Relaxed structures from a DFT study of these cases:
- HfCl4 adsorbed on a full inhibitor layer of aniline (bound by aniline → C6H6N* + ½ H2; 3.9 per nm²) on Mo(110), with half a layer of O in threefold hollows (2×1)
- the reaction [C6H6N]* + HfCl4 → Cl* + [C6H6N]HfCl3* at a full inhibitor layer of aniline (bound by aniline → C6H6N* + ½ H2; 3.9 per nm²) on Mo(110), with half a layer of O in threefold hollows (2×1)
- HfCl4 adsorbed on a full inhibitor layer of aniline (bound by aniline → C6H6N* + ½ H2; 3.9 per nm²), less one molecule per cell, on Mo(110), with half a layer of O in threefold hollows (2×1)
- the reaction HfCl4 → HfCl3* + Cl* at a full inhibitor layer of aniline (bound by aniline → C6H6N* + ½ H2; 3.9 per nm²), less one molecule per cell, on Mo(110), with half a layer of O in threefold hollows (2×1)
- the reaction [C6H6N]* + HfCl4 → Cl* + [C6H6N]HfCl3* at a full inhibitor layer of aniline (bound by aniline → C6H6N* + ½ H2; 3.9 per nm²), less one molecule per cell, on Mo(110), with half a layer of O in threefold hollows (2×1)

They can include metastable forms and reference structures, such as a clean host or a free molecule. Learned potentials proposed many of the starting structures, and made any amorphous part.

A slab (C36Cl4H36HfMo104N6O13), relaxed in r2SCAN+rVV10 with the first 52 atoms held:
200
Lattice="13.7045 0 0 -5.4097 13.2607 0 0 0 30" pbc="T T F"
Mo 2.164 0.51 6
Mo 9.016 0.51 6
Mo -0.361 1.53 6
Mo 6.492 1.53 6
Mo 3.967 2.55 6
Mo 10.819 2.55 6
Mo 1.443 3.57 6
Mo 8.295 3.57 6
Mo -1.082 4.59 6
Mo 5.77 4.59 6
Mo 3.246 5.61 6
Mo 10.098 5.61 6
Mo 0.721 6.63 6
Mo 7.573 6.63 6
Mo -1.803 7.65 6
Mo 5.049 7.65 6
Mo 2.525 8.671 6
Mo 9.377 8.671 6
Mo 0 9.691 6
Mo 6.852 9.691 6
Mo -2.525 10.711 6
Mo 4.328 10.711 6
Mo 1.803 11.731 6
Mo 8.655 11.731 6
Mo -0.721 12.751 6
Mo 6.131 12.751 6
Mo 0 0 8.223
Mo 6.852 0 8.223
Mo 4.328 1.02 8.223
Mo 11.18 1.02 8.223
Mo 1.803 2.04 8.223
Mo 8.655 2.04 8.223
Mo -0.721 3.06 8.223
Mo 6.131 3.06 8.223
Mo 3.606 4.08 8.223
Mo 10.459 4.08 8.223
Mo 1.082 5.1 8.223
Mo 7.934 5.1 8.223
Mo -1.443 6.12 8.223
Mo 5.41 6.12 8.223
Mo 2.885 7.14 8.223
Mo 9.737 7.14 8.223
Mo 0.361 8.161 8.223
Mo 7.213 8.161 8.223
Mo -2.164 9.181 8.223
Mo 4.688 9.181 8.223
Mo 2.164 10.201 8.223
Mo 9.016 10.201 8.223
Mo -0.361 11.221 8.223
Mo 6.492 11.221 8.223
Mo -2.885 12.241 8.223
Mo 3.967 12.241 8.223
Mo 2.201 0.521 10.436
Mo -1.063 4.602 10.446
Mo 5.815 4.589 10.426
Mo 3.243 5.629 10.425
Mo 0.755 6.638 10.42
Mo -1.801 7.647 10.434
Mo 9.414 8.674 10.415
Mo 6.858 9.695 10.437
Mo 4.366 10.713 10.436
Mo 1.824 11.727 10.38
Mo -0.746 12.759 10.447
Mo 9.053 0.509 10.481
Mo -0.367 1.535 10.459
Mo 6.489 1.527 10.487
Mo 4.005 2.56 10.454
Mo 10.847 2.557 10.467
Mo 1.435 3.567 10.485
Mo 8.289 3.562 10.484
Mo 10.085 5.614 10.485
Mo 7.604 6.642 10.455
Mo 5.047 7.657 10.488
Mo 2.55 8.692 10.45
Mo -0.008 9.695 10.461
Mo -2.519 10.722 10.463
Mo 8.668 11.726 10.473
Mo 6.143 12.775 10.485
Mo 3.792 4.107 12.516
Mo -1.255 6.062 12.539
Mo 7.41 8.132 12.547
Mo 0.158 0.001 12.628
Mo 8.744 1.991 12.595
Mo 1.857 2.082 12.631
Mo 0.354 8.171 12.644
Mo 2.31 10.194 12.57
Mo -0.212 11.179 12.6
Mo 1.381 13.221 12.577
Mo -0.685 3.025 12.747
Mo 10.456 4.068 12.707
Mo 5.382 6.162 12.661
Mo 2.85 7.13 12.728
Mo 9.825 7.134 12.743
Mo -2.213 9.157 12.705
Mo 9.009 10.209 12.651
Mo 6.439 11.233 12.745
Mo -2.828 12.289 12.747
Mo 3.944 12.254 12.658
Mo 4.313 0.911 12.81
Mo 11.305 1.026 12.815
Mo 6.174 3.095 12.818
Mo 1.171 5.149 12.77
Mo 7.869 5.066 12.766
Mo 4.78 9.199 12.756
O 3.486 2.564 13.756
O -1.622 4.554 13.818
O 6.985 6.625 13.812
O 1.949 8.669 13.806
O -0.542 9.591 13.791
O -3.124 10.603 13.846
O 8.121 11.632 13.819
O 0.978 3.447 13.854
O 9.516 5.498 13.874
O 4.497 7.531 13.861
O 5.48 12.617 13.905
O 8.255 0.255 13.965
O 5.998 1.338 14.012
N 12.775 1.52 14.346
H 0.066 1.188 14.391
N -2.705 7.836 14.393
N 5.979 9.858 14.403
N 7.148 3.948 14.524
N 2.218 5.951 14.459
H 6.91 9.454 14.542
N -1.912 13.066 14.517
H -1.77 7.461 14.58
Cl 9.976 2.509 14.658
H 8.033 3.551 14.831
H 3.11 5.552 14.755
H -1.241 12.372 14.846
H 4.533 3.954 15.167
H -0.31 5.572 15.278
H 3.416 10.044 15.322
H 8.533 7.341 15.424
Hf 6.942 0.389 15.643
H 2.681 2.23 15.56
C 1.609 6.464 15.64
C 2.68 0.08 15.676
C 6.544 4.485 15.691
C -3.209 8.204 15.673
C 5.535 10.155 15.716
C 12.487 1.654 15.763
H -0.776 3.743 15.79
C 5.164 4.462 15.887
Cl 0.791 11.435 15.926
C 0.281 6.178 15.952
H 6.624 12.836 16.024
C 2.369 1.367 16.122
C 9.204 7.877 16.084
C 4.187 10.216 16.066
H -2.891 11.246 16.108
H -1.347 9.113 16.228
H 3.4 7.458 16.282
C -1.082 2.895 16.379
H 7.556 10.329 16.426
C 12.133 0.537 16.509
C 2.375 7.214 16.537
C -3.105 12.246 16.462
H 8.443 4.956 16.575
C -2.342 8.845 16.564
C 7.367 4.953 16.718
C 6.508 10.34 16.705
Cl 8.752 0.641 17.087
Cl 5.461 1.471 17.096
C 4.613 4.914 17.079
H 3.542 4.843 17.233
C -0.266 6.599 17.159
C 1.75 1.544 17.354
H -1.296 6.356 17.39
C 8.8 8.173 17.383
C 3.827 10.445 17.388
H 2.777 10.501 17.644
H 1.549 2.552 17.696
C 12.354 3.029 17.734
C 1.824 7.628 17.74
H 7.796 7.911 17.689
C -3.726 12.437 17.686
C 11.882 0.68 17.867
C 6.811 5.396 17.908
C -2.751 9.124 17.858
C 6.139 10.533 18.025
C 1.418 0.459 18.149
C 5.431 5.394 18.092
C 0.505 7.321 18.061
H -1.247 4 18.203
C 9.669 8.786 18.275
H -3.994 11.571 18.28
H 2.436 8.195 18.432
C 4.793 10.588 18.375
H 6.176 13.071 18.439
C 11.976 1.921 18.482
H -2.066 9.62 18.536
H 7.464 5.735 18.704
H 6.91 10.655 18.779
H 5.002 5.73 19.027
H 0.082 7.642 19.005
H 0.948 0.61 19.113
H 9.349 8.999 19.289
H 4.499 10.754 19.405
H 11.76 2.022 19.539

A slab (C36Cl4H36HfMo104N6O13), relaxed in r2SCAN+rVV10 with the first 52 atoms held:
200
Lattice="13.7045 0 0 -5.4097 13.2607 0 0 0 30" pbc="T T F"
Mo 2.164 0.51 6
Mo 9.016 0.51 6
Mo -0.361 1.53 6
Mo 6.492 1.53 6
Mo 3.967 2.55 6
Mo 10.819 2.55 6
Mo 1.443 3.57 6
Mo 8.295 3.57 6
Mo -1.082 4.59 6
Mo 5.77 4.59 6
Mo 3.246 5.61 6
Mo 10.098 5.61 6
Mo 0.721 6.63 6
Mo 7.573 6.63 6
Mo -1.803 7.65 6
Mo 5.049 7.65 6
Mo 2.525 8.671 6
Mo 9.377 8.671 6
Mo 0 9.691 6
Mo 6.852 9.691 6
Mo -2.525 10.711 6
Mo 4.328 10.711 6
Mo 1.803 11.731 6
Mo 8.655 11.731 6
Mo -0.721 12.751 6
Mo 6.131 12.751 6
Mo 0 0 8.223
Mo 6.852 0 8.223
Mo 4.328 1.02 8.223
Mo 11.18 1.02 8.223
Mo 1.803 2.04 8.223
Mo 8.655 2.04 8.223
Mo -0.721 3.06 8.223
Mo 6.131 3.06 8.223
Mo 3.606 4.08 8.223
Mo 10.459 4.08 8.223
Mo 1.082 5.1 8.223
Mo 7.934 5.1 8.223
Mo -1.443 6.12 8.223
Mo 5.41 6.12 8.223
Mo 2.885 7.14 8.223
Mo 9.737 7.14 8.223
Mo 0.361 8.161 8.223
Mo 7.213 8.161 8.223
Mo -2.164 9.181 8.223
Mo 4.688 9.181 8.223
Mo 2.164 10.201 8.223
Mo 9.016 10.201 8.223
Mo -0.361 11.221 8.223
Mo 6.492 11.221 8.223
Mo -2.885 12.241 8.223
Mo 3.967 12.241 8.223
Mo 2.188 0.517 10.44
Mo -0.366 1.513 10.449
Mo 10.829 2.54 10.447
Mo 5.816 4.591 10.429
Mo 3.244 5.626 10.438
Mo 0.757 6.641 10.429
Mo -1.798 7.643 10.442
Mo 9.419 8.668 10.411
Mo 6.856 9.693 10.434
Mo 4.366 10.715 10.435
Mo 1.826 11.735 10.378
Mo -0.742 12.765 10.44
Mo 9.058 0.513 10.484
Mo 6.494 1.528 10.485
Mo 4.004 2.565 10.452
Mo 1.449 3.566 10.471
Mo 8.292 3.568 10.476
Mo -1.065 4.583 10.467
Mo 10.087 5.618 10.483
Mo 7.602 6.643 10.456
Mo 5.043 7.657 10.488
Mo 2.547 8.696 10.451
Mo -0.007 9.7 10.466
Mo -2.511 10.722 10.458
Mo 8.67 11.712 10.463
Mo 6.163 12.763 10.485
Mo 3.797 4.08 12.53
Mo 7.403 8.136 12.547
Mo 8.757 2.007 12.602
Mo 1.822 2.085 12.621
Mo -0.691 3.118 12.606
Mo -1.256 6.105 12.563
Mo 2.313 10.205 12.58
Mo 9.017 10.219 12.616
Mo -0.203 11.186 12.59
Mo 3.948 12.275 12.64
Mo 1.387 13.236 12.578
Mo 0.141 0.04 12.737
Mo 10.449 4.084 12.693
Mo 5.383 6.152 12.665
Mo 2.847 7.123 12.743
Mo 9.812 7.145 12.747
Mo 0.352 8.181 12.656
Mo -2.212 9.143 12.735
Mo 4.781 9.197 12.737
Mo -2.825 12.303 12.715
Mo 4.311 0.948 12.795
Mo 11.337 1.041 12.825
Mo 6.211 3.09 12.805
Mo 7.877 5.072 12.767
Mo 1.182 5.163 12.78
Mo 6.444 11.231 12.757
O 3.419 2.543 13.782
O 0.892 3.417 13.843
O -1.608 4.544 13.793
O 6.995 6.627 13.809
O 1.963 8.677 13.802
O -0.533 9.611 13.797
O -3.109 10.644 13.809
O 8.141 11.569 13.826
O 9.528 5.507 13.88
O 4.503 7.531 13.85
O 5.473 12.619 13.894
O 8.267 0.289 13.96
O 5.984 1.359 14.017
N 12.914 1.039 14.449
N -2.743 7.852 14.433
N 6.008 9.796 14.389
H -0.284 1.92 14.544
N 7.161 3.946 14.531
N 2.23 5.929 14.464
H 6.919 9.35 14.537
N -1.815 12.999 14.471
Cl 10.105 2.48 14.629
H -1.891 7.326 14.646
H -1.091 12.32 14.709
H 3.104 5.498 14.769
H 8.057 3.599 14.87
H 4.535 3.784 15.129
H 9.436 9.926 15.432
H 4.036 11.406 15.382
H 2.327 1.975 15.473
H 0.098 4.803 15.592
Hf 6.975 0.498 15.653
C 6.491 4.499 15.657
C 1.56 6.373 15.656
C 10.294 7.962 15.69
C 5.403 9.773 15.678
H 7.18 11.88 15.709
C -2.525 13.167 15.705
C 12.581 0.759 15.815
C 5.111 4.386 15.821
Cl 0.97 11.502 15.876
H 2.935 7.984 16.023
C 2.302 1.106 16.112
C 0.458 5.665 16.14
C 9.544 9.072 16.083
C 4.389 10.648 16.067
H -1.164 2.864 16.257
H 10.999 6.022 16.259
H 6.628 8.108 16.279
H -2.083 11.139 16.264
C 7.034 12.739 16.342
C 2.064 7.452 16.385
H 8.32 5.197 16.533
C 10.455 6.901 16.589
C 5.878 8.826 16.594
C -2.523 12.077 16.584
C 12.423 1.863 16.665
C 7.249 5.096 16.666
C 4.494 4.866 16.972
Cl 8.817 0.829 17.059
H 3.426 4.73 17.104
Cl 5.462 1.465 17.152
C -0.134 6.037 17.341
C 1.781 1.219 17.394
C 9.017 9.13 17.369
C 3.897 10.6 17.365
C 1.442 7.833 17.566
H 1.366 2.169 17.708
H -0.969 5.462 17.726
H 8.464 10.014 17.663
H 3.135 11.306 17.667
C 6.738 12.575 17.689
C 6.631 5.553 17.818
C 9.933 6.972 17.87
C 5.395 8.804 17.891
C -3.055 12.2 17.857
C 12.122 1.69 18.005
C 5.252 5.447 17.976
C 0.343 7.131 18.049
H 1.829 8.685 18.112
H 6.623 11.571 18.081
C 1.806 0.147 18.274
C 9.214 8.094 18.271
C 4.404 9.695 18.287
C 11.981 0.41 18.526
H -3.03 11.347 18.525
H 11.997 2.559 18.642
H 7.236 6.002 18.597
H 10.081 6.143 18.554
H 5.796 8.085 18.592
H 4.772 5.798 18.881
H -0.133 7.431 18.975
H 1.4 0.25 19.273
H 8.811 8.159 19.275
H 4.032 9.686 19.304
H 11.736 0.268 19.571

A slab (C36H36Mo104N6O13), relaxed in r2SCAN+rVV10 with the first 52 atoms held:
195
Lattice="13.7045 0 0 -5.4097 13.2607 0 0 0 27.5" pbc="T T F"
Mo 2.164 0.51 6
Mo 9.016 0.51 6
Mo -0.361 1.53 6
Mo 6.492 1.53 6
Mo 3.967 2.55 6
Mo 10.819 2.55 6
Mo 1.443 3.57 6
Mo 8.295 3.57 6
Mo -1.082 4.59 6
Mo 5.77 4.59 6
Mo 3.246 5.61 6
Mo 10.098 5.61 6
Mo 0.721 6.63 6
Mo 7.573 6.63 6
Mo -1.803 7.65 6
Mo 5.049 7.65 6
Mo 2.525 8.671 6
Mo 9.377 8.671 6
Mo 0 9.691 6
Mo 6.852 9.691 6
Mo -2.525 10.711 6
Mo 4.328 10.711 6
Mo 1.803 11.731 6
Mo 8.655 11.731 6
Mo -0.721 12.751 6
Mo 6.131 12.751 6
Mo 0 0 8.223
Mo 6.852 0 8.223
Mo 4.328 1.02 8.223
Mo 11.18 1.02 8.223
Mo 1.803 2.04 8.223
Mo 8.655 2.04 8.223
Mo -0.721 3.06 8.223
Mo 6.131 3.06 8.223
Mo 3.606 4.08 8.223
Mo 10.459 4.08 8.223
Mo 1.082 5.1 8.223
Mo 7.934 5.1 8.223
Mo -1.443 6.12 8.223
Mo 5.41 6.12 8.223
Mo 2.885 7.14 8.223
Mo 9.737 7.14 8.223
Mo 0.361 8.161 8.223
Mo 7.213 8.161 8.223
Mo -2.164 9.181 8.223
Mo 4.688 9.181 8.223
Mo 2.164 10.201 8.223
Mo 9.016 10.201 8.223
Mo -0.361 11.221 8.223
Mo 6.492 11.221 8.223
Mo -2.885 12.241 8.223
Mo 3.967 12.241 8.223
Mo 2.184 0.512 10.434
Mo -0.349 1.521 10.438
Mo 3.998 2.567 10.442
Mo 10.846 2.552 10.415
Mo 5.817 4.594 10.426
Mo 3.245 5.625 10.448
Mo 0.756 6.641 10.436
Mo 9.422 8.665 10.424
Mo 6.849 9.695 10.443
Mo 4.358 10.716 10.429
Mo 1.817 11.736 10.394
Mo -0.725 12.761 10.447
Mo 9.037 0.513 10.467
Mo 6.488 1.523 10.494
Mo 1.447 3.567 10.48
Mo 8.291 3.568 10.459
Mo -1.059 4.593 10.46
Mo 10.095 5.605 10.503
Mo 7.603 6.641 10.455
Mo -1.801 7.645 10.46
Mo 5.041 7.654 10.489
Mo 2.545 8.689 10.454
Mo -0.008 9.696 10.479
Mo -2.512 10.723 10.469
Mo 8.67 11.717 10.473
Mo 6.161 12.766 10.483
Mo 3.81 4.065 12.536
Mo 7.4 8.13 12.543
Mo 8.84 2.015 12.597
Mo 1.817 2.071 12.614
Mo -1.242 6.086 12.572
Mo 2.305 10.205 12.58
Mo 9.003 10.23 12.633
Mo -0.214 11.189 12.588
Mo 3.933 12.255 12.627
Mo 0.152 0.016 12.726
Mo 11.294 1.055 12.672
Mo -0.726 3.076 12.651
Mo 10.434 4.086 12.673
Mo 5.393 6.151 12.667
Mo 0.343 8.176 12.678
Mo -2.814 12.289 12.717
Mo 1.41 13.252 12.663
Mo 4.306 0.99 12.752
Mo 6.196 3.087 12.781
Mo 1.16 5.141 12.782
Mo 7.902 5.054 12.762
Mo 2.85 7.107 12.758
Mo 9.795 7.156 12.78
Mo -2.218 9.143 12.764
Mo 4.756 9.203 12.752
Mo 6.445 11.183 12.757
O 8.449 0.43 13.791
O 3.39 2.537 13.788
O 0.891 3.401 13.847
O -1.653 4.516 13.818
O 7.008 6.621 13.806
O 1.958 8.669 13.813
O -0.524 9.633 13.819
O -3.12 10.65 13.831
O 5.488 12.685 13.803
O 5.974 1.374 13.87
O 9.566 5.464 13.884
O 4.514 7.521 13.867
O 8.116 11.585 13.85
N 12.776 1.209 14.318
N -1.697 12.981 14.433
H -0.237 1.946 14.504
N 7.226 3.876 14.484
N 2.234 5.881 14.465
N -2.794 7.883 14.48
N 5.83 9.93 14.47
H -1.971 7.321 14.705
H 6.653 9.381 14.718
H -0.862 12.435 14.656
H 8.071 3.433 14.846
H 3.089 5.411 14.772
H 3.791 11.695 15.111
H 4.777 3.133 15.304
H 9.23 9.907 15.334
H 2.149 1.771 15.379
C 12.156 1.024 15.612
C 6.492 4.401 15.599
H 0.184 4.605 15.609
H 11.432 3.048 15.65
C 1.538 6.273 15.664
C 10.218 8.023 15.713
C 5.093 10.06 15.675
C -2.412 13.07 15.665
H 7.377 12.255 15.845
C 5.198 3.953 15.869
C 4.057 10.977 15.873
C 2.205 0.905 16.021
H 2.795 7.976 16.033
C 9.37 9.09 16.025
C 11.489 2.107 16.189
C 0.489 5.489 16.152
H 8.074 5.713 16.217
H -1.706 11.132 16.268
C 6.842 13.079 16.297
C 7.07 5.364 16.426
H 11.057 6.185 16.426
C 1.965 7.383 16.396
H 6.192 8.446 16.567
C -2.299 11.995 16.554
C 10.426 7.029 16.68
C 5.424 9.195 16.727
C 4.464 4.508 16.915
H 3.459 4.149 17.11
C 3.401 11.046 17.094
C 1.54 0.911 17.241
H 2.618 11.784 17.225
C 8.785 9.17 17.284
C 10.904 1.972 17.443
C -0.129 5.817 17.353
H 0.927 1.768 17.503
C 6.342 5.891 17.484
H 8.161 10.026 17.515
C 6.253 12.955 17.547
C 1.322 7.715 17.581
H -0.922 5.182 17.732
C 5.03 5.487 17.72
C -2.962 12.017 17.771
H 10.377 2.812 17.881
C 9.842 7.118 17.932
C 4.775 9.277 17.947
C 10.985 0.762 18.124
H 6.805 6.638 18.118
C 0.273 6.94 18.064
H 1.654 8.586 18.131
C 3.763 10.212 18.144
H 6.312 12.006 18.069
C -3.755 13.104 18.121
C 9.019 8.196 18.246
H -2.867 11.169 18.44
H 4.459 5.922 18.53
H 10.025 6.339 18.664
H 5.056 8.598 18.745
H -0.221 7.206 18.991
H 10.519 0.651 19.095
H 3.261 10.286 19.102
H -4.283 13.117 19.067
H 8.571 8.277 19.23

A slab (C36Cl4H36HfMo104N6O13), relaxed in r2SCAN+rVV10 with the first 52 atoms held:
200
Lattice="13.7045 0 0 -5.4097 13.2607 0 0 0 30" pbc="T T F"
Mo 2.164 0.51 6
Mo 9.016 0.51 6
Mo -0.361 1.53 6
Mo 6.492 1.53 6
Mo 3.967 2.55 6
Mo 10.819 2.55 6
Mo 1.443 3.57 6
Mo 8.295 3.57 6
Mo -1.082 4.59 6
Mo 5.77 4.59 6
Mo 3.246 5.61 6
Mo 10.098 5.61 6
Mo 0.721 6.63 6
Mo 7.573 6.63 6
Mo -1.803 7.65 6
Mo 5.049 7.65 6
Mo 2.525 8.671 6
Mo 9.377 8.671 6
Mo 0 9.691 6
Mo 6.852 9.691 6
Mo -2.525 10.711 6
Mo 4.328 10.711 6
Mo 1.803 11.731 6
Mo 8.655 11.731 6
Mo -0.721 12.751 6
Mo 6.131 12.751 6
Mo 0 0 8.223
Mo 6.852 0 8.223
Mo 4.328 1.02 8.223
Mo 11.18 1.02 8.223
Mo 1.803 2.04 8.223
Mo 8.655 2.04 8.223
Mo -0.721 3.06 8.223
Mo 6.131 3.06 8.223
Mo 3.606 4.08 8.223
Mo 10.459 4.08 8.223
Mo 1.082 5.1 8.223
Mo 7.934 5.1 8.223
Mo -1.443 6.12 8.223
Mo 5.41 6.12 8.223
Mo 2.885 7.14 8.223
Mo 9.737 7.14 8.223
Mo 0.361 8.161 8.223
Mo 7.213 8.161 8.223
Mo -2.164 9.181 8.223
Mo 4.688 9.181 8.223
Mo 2.164 10.201 8.223
Mo 9.016 10.201 8.223
Mo -0.361 11.221 8.223
Mo 6.492 11.221 8.223
Mo -2.885 12.241 8.223
Mo 3.967 12.241 8.223
Mo 2.17 0.505 10.432
Mo 3.989 2.542 10.446
Mo 10.849 2.561 10.443
Mo 8.303 3.559 10.444
Mo 5.798 4.572 10.428
Mo 3.249 5.605 10.437
Mo 0.756 6.617 10.417
Mo -1.79 7.662 10.441
Mo 9.421 8.677 10.415
Mo 6.847 9.685 10.424
Mo 4.358 10.707 10.418
Mo 1.812 11.722 10.416
Mo -0.721 12.739 10.445
Mo 9.047 0.496 10.457
Mo -0.377 1.539 10.467
Mo 6.528 1.526 10.498
Mo 1.447 3.57 10.494
Mo -1.039 4.609 10.469
Mo 10.113 5.611 10.467
Mo 7.592 6.629 10.454
Mo 5.045 7.649 10.468
Mo 2.546 8.671 10.461
Mo -0.001 9.675 10.47
Mo -2.485 10.726 10.49
Mo 8.671 11.736 10.469
Mo 6.147 12.77 10.465
Mo 3.746 4.087 12.544
Mo 7.383 8.151 12.544
Mo 6.836 0.038 12.637
Mo 4.344 1.135 12.587
Mo 1.778 1.984 12.642
Mo 10.487 4.146 12.636
Mo 7.947 5.166 12.609
Mo -1.244 6.123 12.554
Mo 2.289 10.247 12.582
Mo 8.996 10.217 12.599
Mo 3.94 12.273 12.639
Mo -5.307 13.193 12.614
Mo 8.819 2.13 12.727
Mo 5.402 6.139 12.658
Mo 2.856 7.17 12.665
Mo 9.851 7.178 12.731
Mo 0.333 8.208 12.66
Mo 4.76 9.226 12.733
Mo 6.414 11.179 12.716
Mo -0.249 11.27 12.743
Mo 11.226 1.115 12.756
Mo -0.743 3.049 12.805
Mo 6.299 3.115 12.803
Mo 1.219 5.184 12.806
Mo -2.213 9.163 12.77
Mo -2.709 12.297 12.834
O 8.45 0.386 13.8
O -1.635 4.614 13.832
O 9.537 5.48 13.833
O 7.034 6.598 13.782
O 4.457 7.54 13.84
O 1.968 8.651 13.778
O -3.185 10.597 13.83
O 8.05 11.554 13.801
O 5.525 12.699 13.822
O 5.884 1.357 13.851
O 3.312 2.473 13.864
O -0.522 9.572 13.858
O 0.913 3.447 13.991
N 7.842 3.168 14.415
N 5.76 9.995 14.447
N 12.275 1.823 14.483
H 8.349 4.052 14.505
N -2.823 7.871 14.475
N -1.2 12.228 14.474
H -0.672 13.092 14.588
Cl 1.455 0.386 14.721
H 13.063 1.204 14.66
H -1.961 7.399 14.739
Cl 4.94 4.568 14.759
H 3.165 6.077 14.809
H 6.601 9.514 14.766
N 2.18 5.808 14.871
H 8.809 9.539 15.154
H 3.157 9.891 15.191
H 10.385 3.65 15.313
Hf 2.421 3.638 15.402
H -0.407 6.259 15.485
C 10.046 7.836 15.621
C 5.157 10.578 15.597
H 7.752 0.788 15.765
C 11.795 2.094 15.793
C 7.529 2.919 15.795
C 8.979 8.715 15.835
C 3.788 10.494 15.833
H -3.305 10.982 15.81
C -1.311 11.776 15.836
C 1.652 6.679 15.879
C 10.835 3.056 16.095
C 0.286 6.851 16.077
H 7.366 5.035 16.165
H 0.649 12.551 16.235
H 7.028 11.349 16.308
C 7.516 1.652 16.369
H 11.083 6.118 16.406
C -2.435 11.181 16.408
H 3.627 7.201 16.546
C 5.969 11.242 16.521
H 13.122 0.621 16.624
C 7.311 4.042 16.604
C 10.286 6.836 16.575
C 2.561 7.33 16.713
C -0.219 12.062 16.665
C 12.366 1.367 16.845
Cl 3.766 2.355 16.9
C 8.18 8.589 16.967
C 3.237 11.08 16.968
Cl 0.763 3.805 17.062
C -0.161 7.693 17.087
H 7.36 9.279 17.123
H 2.173 10.979 17.139
H -1.223 7.846 17.239
C 10.476 3.287 17.414
H 9.71 4.02 17.622
C 7.269 1.522 17.728
C 9.51 6.744 17.719
C 2.106 8.131 17.748
C 5.42 11.782 17.671
C -2.452 10.862 17.761
C 8.442 7.612 17.917
C 0.744 8.326 17.93
C 4.048 11.716 17.895
C 7.039 3.896 17.955
C -0.251 11.76 18.016
H 7.283 0.534 18.169
C 12.016 1.617 18.159
H -3.339 10.392 18.173
H 2.823 8.618 18.398
H 6.06 12.277 18.387
C 7.014 2.63 18.525
C 11.061 2.58 18.455
H 9.74 5.985 18.456
H 6.856 4.777 18.559
C -1.368 11.15 18.575
H 0.602 12.001 18.64
H 0.382 8.967 18.723
H 7.827 7.535 18.806
H 3.625 12.151 18.793
H 12.506 1.068 18.954
H 10.775 2.779 19.48
H 6.8 2.508 19.58
H -1.393 10.913 19.632
